r2SCAN on r2SCAN+rVV10 geometries run on Cu(111) (clean surface), C atom (bonded to 2 H, N and C; one of 4 alike) of intact adsorbed Zr(NEtMe)4, coverage 0.67 per nm² finished: Bader atomic charge q(C) in the electronic ground state = 0.39 e, QTAIM charge of C in the presence of the core hole, including the hole's charge = -0.74 e, Bader electron gain ΔN of the adsorbate in response to core ionization (overestimates the transferred charge) = 0.43, max–min spread in initial-state C 1s chemical shifts among like atoms = 0.37 eV
LAK on r2SCAN geometries run on amorphous In-Ga-Zn oxide (In:Ga:Zn = 2:3:1), O atom (bonded to 1 In, 1 Ga and 1 Zn at 1.81 to 2.06 Å), defect-free, quenched sample 7 (remark: such values missed their lab check; a learned potential made the glass) finished: electric quadrupole coupling constant C_Q of the O-17 nucleus = 4.68 MHz
PBEsol on rescaled r2SCAN geometries run on one additional Cl atom incorporated in an amorphous Ti42C17N41 matrix, mean over cells, without zero-point energy (remark: not checked against measurements; a site's energy may be too low, if the glass itself settled; a most stable site has a host atom moved to another place, and a lower one may have been missed; a learned potential made the glass) finished: ΔE_sol per atom from Cl2(g) at the lowest-energy site = -1.70 eV
PBEsol ΔSCF on HSE06 geometries run on HfO2 on Si(001), Hf atom (bonded to 5 O at 1.96 to 2.17 Å and 1 Si at 3.08 Å; 1.9 Å from the defect's centre; 2.1 Å into the amorphous HfO2 from the interface) at an O vacancy (charge 0; 1.0 Å into the amorphous HfO2 from the interface) in a stack (remark: atoms' shifts narrowly missed their lab check; one small model of the interface; a final state kept from drawing electrons into an empty level; the frozen core made Hf's shifts 21% too large in test molecules) finished: core-level shift (CLS) of Hf 4f from its mean binding energy inside the pristine (defect-free) amorphous HfO2 = -0.09 eV, hafnium 4f chemical shift excluding final-state screening, referred to the average photoemission line inside the amorphous HfO2 film without the defect = 0.25 eV, screening contribution to the Hf 4f binding-energy shift with respect to the average inside the a-HfO2 without the defect = -0.34 eV
DFT-r2SCAN run on wurtzite GaN (P6_3mc, #186), S_N–H_i center, net spin 0 μB at charge +2 and 1 μB at charge +1 (remark: one charge is never the lowest (negative U); the pair isn't bound at some charges; from an extrapolated curve; such values missed their lab check) finished: Franck–Condon relaxation energy in charge state +1 after a vertical transition from charge state +2 = 0.79 eV, dimensionless Huang–Rhys coupling constant S for the defect relaxing in charge state +1 from its charge +2 geometry = 23
HSE06 on r2SCAN geometries run on amorphous indium gallium zinc oxide with an atomic ratio of In:Ga:Zn = 2:1:2, O atom (bonded to 1 In, 1 Ga and 1 Zn; 3.19 Å from the defect) at an O vacancy holding two H (charge +2; as one H on metal and a hydroxyl; the missing O was bonded to 1 In, 1 Ga and 1 Zn; nearest metals Ga at 1.7 Å, In at 2.3 Å, Zn at 2.4 Å, In at 3.3 Å and Zn at 3.4 Å) (remark: such values missed their lab check; a learned potential made the glass) finished: electric quadrupole coupling constant C_Q of the O-17 nucleus = 5.68 MHz
r2SCAN+rVV10 on r2SCAN geometries run on (0001)-oriented ruthenium with 5.3 × 10¹⁴ oxygen atoms/cm² added to its bare surface, recoil ejection of Ru from the surface, kick along the outward normal to the Ru atom, which has 9 Ru-Ru and 2 Ru-O bonds to the surface and lies 1.21 Å below the highest atom, 0.76 nm² cell at 0 K (remark: the same calculation in r2SCAN missed its lab check on differences between elements' cohesive energies) finished: energy to remove a neutral Ru atom to infinity without relaxation = 9.16 eV
harmonic transition-state theory on RPBE//rev-vdW-DF2 run on reaction ZrCp2Cl* → ZrCpCl* + (Cp)* on Al-terminated D023-ZrAl3(110) (remark: the barrier may be far too high, as the path may not begin at the reactant's lowest pose) finished: log10 kf(200 °C) in s⁻¹ = 3.1, log10 kf(300 °C) in s⁻¹ = 4.9, log10 kf(400 °C) in s⁻¹ = 6.1, log10 of the reverse reaction rate per site in s⁻¹ at unit coverages and 300 °C = 2.1
HSE06 ΔSCF on r2SCAN+rVV10 geometries run on hydroxylated monoclinic ZrO2(-111), with 4.5 bridging OH per nm², Si atom (bonded to 2 H and 2 Cl, and to 2 O of the surface) of intact adsorbed SiH2Cl2, coverage 0.75 per nm² (remark: not checked against measurements; at best metastable, as a reacted form is lower; a bond of the surface opens) finished: Si 2p3/2 CLS (reference: Si bonded to 2 H and 2 Cl in SiH2Cl2 gas) = -2.52 eV
scalar-relativistic Hartree-Fock run on two-atom system of uncharged Os and Hg in free space, lowest electronic state found, head-on collision, by centre-of-mass energy (remark: not checked against measurements) finished: minimum approach distance at an energy of 300 eV = 1.029 Å, minimum approach distance at an energy of 1000 eV = 0.785 Å, minimum approach distance at an energy of 3000 eV = 0.592 Å
r2SCAN+rVV10 run on (0001) surface of α-quartz SiO2 at 9.7 F nm⁻², after substitution of 4.2 O nm⁻² by 2 F apiece, 1.44 nm² cell finished: ⟨q_Bader⟩, added F, CN_Si = 1 = -0.86 e, mean F-Si bond distance for added F coordinated to 1 Si = 1.570 Å
harmonic transition-state theory on r2SCAN+rVV10//rev-vdW-DF2 run on formation of SiHI2* and H* from SiH2I2* on the Ni/Si-terminated NiSi(111) slab with PF3 preadsorbed at a surface density of 2.6 nm⁻², 1.16 nm² cell (remark: the same calculation in rev-vdW-DF2 missed its lab check on clean surfaces' barriers; the barrier may be too high, as the path starts above the reactants' lowest state; the layer rearranges into a higher form than its reference, and a lower one may exist; any barrier to entering the layer is left out) finished: log10 of the probability of reaction per impinging gas molecule at 300 °C, provided the layer does not block it = -5.4
DFT-HSE06 run on an In vacancy near the interface of Al2O3 on cation-terminated In0.5Ga0.5As(001), 3.3 Å into the In0.5Ga0.5As from interface 2, the lower cation-terminated (001) face of In0.5Ga0.5As against Al2O3, at a site bonded to 4 As (remark: one site in one model; the defect moves or rebonds away from this site; not converged with the cell's size; this method missed its lab check) finished: U_eff = E(q+1) + E(q−1) − 2E(q) at q = +2 = -1.28 eV
PBE0-D3(BJ)//ωB97X-D3(BJ) run on exchange reaction W(CH3)F5(g) + Al(CH3)3(g) → W(CH3)2F4(g) + Al(CH3)2F(g) (remark: not checked against measurements) finished: enthalpy change from reactants to products at 298 K = -76.6 kJ/mol
r2SCAN+rVV10//rev-vdW-DF2 run on CH3C(CH2)OH adsorbed on the Al-terminated NiAl(100) surface (remark: the same calculation in rev-vdW-DF2 missed its lab check on binding energies) finished: adsorption free energy in the harmonic approximation at 200 °C and 10 Pa = -1.17 eV, adsorption free energy in the harmonic approximation at 300 °C and 10 Pa = -0.89 eV, adsorption free energy in the harmonic approximation at 400 °C and 10 Pa = -0.61 eV
DFT-HSE06 run on A-type La2O3, Sn_La, charge 0, spin 1/2, about C3v symmetry, nucleus: La with 7 O at 2.40 to 2.74 Å, 5.63 Å from the atom with the most spin, mean of 3 alike (remark: this charge is never the stable one) finished: net spin within the atom's Voronoi cell = 0.002 electrons, spin-up minus spin-down p occupation in the atom's PAW sphere = 0.001 electrons, d-orbital spin population in the atom's PAW sphere = 0.001 electrons
r2SCAN+rVV10//rev-vdW-DF2 run on reaction Rh(acac)(cod)* → Rh(CH3C(O)CHC(CH2)O)(cod)* + H* on Rh(100), acac: acetylacetonate, cod: 1,5-cyclooctadiene (remark: this method puts whole depositions too far uphill; a bond is so stretched that an adsorbate may be little more than its pieces) finished: reaction energy relative to isolated adsorbed species, without coadsorbate interactions = -0.35 eV
DFT-r2SCAN run on BAs (F-43m), under a constant hydrostatic pressure of 8 GPa, in shear on (111) along [11-2], other stresses relaxed, stress and strain counted from the hydrostatic state finished: length of the most stretched B–As bond at 0% shear strain = 2.037 Å, length of the most stretched B–As bond at 1.4% shear strain = 2.041 Å, length of the most stretched B–As bond at 3.5% shear strain = 2.047 Å, length of the most stretched B–As bond at 7% shear strain = 2.057 Å, length of the most stretched B–As bond at 10.5% shear strain = 2.067 Å, length of the most stretched B–As bond at 14% shear strain = 2.076 Å
ωB97X-D3(BJ) run on the gas-phase ligand exchange MoI4 + BCl3 → MoClI3 + BCl2I finished: ΔrS(298 K, 1 bar) = 27.7 J/(mol K), ΔZPVE from reactants to products = -0.9 kJ/mol
DFT-r2SCAN run on cubic rhodium silicide RhSi (P2_13, #198), B20 structure finished: Bader net atomic charge on Rh with 7 Si and 6 Rh nearest neighbours = -0.85 e, Bader net atomic charge on Si with 7 Rh and 6 Si nearest neighbours = 0.85 e
DFT-HSE06 run on wurtzite AlN (P63mc), vanadium (V, which isn't a vacancy) on Al's site, charge -1, spin 3/2, about C1 symmetry, nucleus: Al with 4 N at 1.83 to 1.91 Å, 3.12 Å from the atom with the most spin (remark: the isotropic part lacks core polarization) finished: ²⁷Al Fermi contact coupling A_iso = 7.92 MHz, axial part b of the aluminum-27 hyperfine interaction (A∥ = A_iso + 2b) = 0.54 MHz
r2SCAN+rVV10 run on vacuum-separated ZrO2 (-111) slab containing 6 cation layers and constructed from the monoclinic structure (space group P21/c), bare, doped with 1 Nb for Zr and 1 N for O per 44 Å² cell, dopants in the second cation layer (remark: this method missed its lab check) finished: segregation energy from the film center, negative if favorable = -0.145 eV per Nb
LAK ΔSCF on r2SCAN geometries run on Pt(111)-electrode/monoclinic HfO2(010)/Pt(111)-electrode structure, Pt atom (bonded to 1 C at 1.98 Å, 6 Pt at 2.70 to 3.08 Å and 1 Hf at 3.06 Å; bonded to the added C; 0.3 Å outside the electrode's outer plane) at C on O's site (1.3 Å outside the electrode's outer plane) in a stack (remark: atoms' shifts narrowly missed their lab check; one small model of the interface; atoms move off their sites) finished: Pt 4f CLS vs. the average BE in the defect-free electrode interior = 0.75 eV
DD-r2SCAN run on diamond cubic Si (Fd-3m, #227), Zn_Si–Cr_i center, in its lowest form at each charge finished: V_rel (q = 0) = 8.4 Å³, minimum dE_f/dε over defect orientations for biaxial tensile strain in the (001) plane, charge state 0 = -85 meV/%, biaxial strain coefficient of the defect formation energy ((001) plane, tensile positive), highest value over all orientations, charge state 0 = -26 meV/%, rate of change of the formation energy with uniaxial-stress tensile strain along [110], q = 0, lowest value over orientations = -51 meV/%, highest slope of formation energy vs. tensile strain among defect orientations, uniaxial stress along [110], charge 0 = 13 meV/%
optB88-vdW on rev-vdW-DF2 geometries run on bare tetragonal SrTiO3(001), TiO2-ended, ordered monolayer of the sulfonic acid C6H6O3S (R-SO3H → RSO3* + H*, R = phenyl, H* on a surface anion), 3.3 molecules per nm², 1 per cell (remark: not checked against measurements) finished: reaction energy per molecule relative to the uncoated surface and gas-phase molecules (negative = favorable) = -3.19 eV
DFT-r2SCAN run on bixbyite In2O3 (Ia-3, #206), Mg_In–Si_In center, charge 0, C1 symmetry, local vibrational mode: the 6th highest of 6 found about its light atoms, in a phonon gap (remark: the structure may be metastable in r2SCAN; further local modes may be missing; may lie within the host's longitudinal optical band) finished: kinetic energy distribution (KED) fraction for the Mg atom in the defect = 0.13, modal KE fraction (O neighbour, 2.15 Å from defect Mg) = 0.10, modal KE fraction (O neighbour, 1.67 Å from defect Si) = 0.08, fraction of the mode's kinetic energy on a nearby O atom = 0.06, KE(O)/KE(mode) for O at 1.69 Å from defect Si (higher ratio of 2 such atoms) = 0.06, modal KE fraction (O neighbour, 1.70 Å from defect Si) = 0.05
dielectric-dependent range-separated hybrid r2SCAN run on vacancy of Sn beside an adatom of H in free-standing monolayer 1T-SnS2 (remark: a charge is only barely stable) finished: preferred charge state when the Fermi level lies at the middle of the band gap = 1 e, maximum stable charge state = 1 e, most negative stable charge state = -2 e
DFT-r2SCAN run on P atom dissolved interstitially in amorphous W2C, relaxed from the largest voids, mean over sites (remark: not checked against measurements; a learned potential made the glass; an estimate, as the glass settled further at some sites; the glass settled further at some sites) finished: solution energy referenced to bulk P = 0.13 eV
r2SCAN on r2SCAN+rVV10 geometries run on 7-cation-layer free-standing (0001) slab of hexagonal wurtzite ZnO (P63mc), 2×2 cell, with 2 × (OH⁻ added on the positive face and H⁺ added on the negative face), doped with 1 In for Zn and 1 N for O per 36 Å² cell, dopants in the outermost cation layer at the polarization's positive face (remark: not checked against measurements) finished: solution energy (taking up bixbyite In2O3 and NH3 and giving off wurtzite ZnO and H2O) = 1.251 eV per In
HISS run on baddeleyite-type HfO2, Sr_Hf–V_O center, on the O site with 3 Hf neighbours at a mean 2.08 Å, net spin 1 μB at charge +1 and 0 μB at charge 0 (remark: one charge is never the lowest (negative U); from an extrapolated curve; such values missed their lab check) finished: Franck–Condon relaxation energy in charge state +1 after a vertical transition from charge state 0 = 1.38 eV, dimensionless Huang–Rhys coupling constant S for the defect relaxing in charge state +1 from its charge 0 geometry = 42
DFT-r2SCAN run on rutile GeO2 (P42/mnm), Ni on Ge's site, charge 0 (remark: such values missed their lab check) finished: initial-state O 1s core-level shift (CLS) in binding energy vs. pristine bulk, mean over 6 atoms 1.9 Å from the defect centre = 0.19 eV, initial-state Ge 2p core-level shift (CLS) in binding energy vs. pristine bulk, mean over 2 atoms 2.9 Å from the defect centre = -0.10 eV, initial-state O 1s core-level shift (CLS) in binding energy vs. pristine bulk, mean over 4 atoms 3.4 Å from the defect centre = -0.02 eV, initial-state Ge 2p core-level shift (CLS) in binding energy vs. pristine bulk, mean over 3 atoms 3.4 Å from the defect centre = -0.02 eV
PBEsol on rescaled r2SCAN geometries run on orthorhombic iridium silicide IrSi (Pnma, #62), unsupported Ø 0.81 nm nanowire with [100] axial orientation, made, 20 atoms per repeat, as Ir10Si10, 300 K, current along the wire (remark: not checked against measurements; partly reconstructed from the ideal cut) finished: ballistic conductance Gb with EF shifted by -0.2 eV = 1.43 G₀, ballistic conductance Gb with EF shifted by -0.1 eV = 1.50 G₀, ballistic conductance Gb with EF shifted by +0.1 eV = 1.19 G₀, ballistic conductance Gb with EF shifted by +0.2 eV = 1.12 G₀